Simulation summary

| Compound | Symmetry | Case | Theory | Work function [eV] |
|---|---|---|---|---|
| InPdHf | P-62m | (10-10)-oriented surface, 19.7 Å thick layer | GGA-PBEsol | 4.34 |